According to PBEsol, BeMgC₂N₄ (C222) has an energy of mixing from BeCN2 and MgCN2 in the I-4m2 structure of -1.875 meV/atom.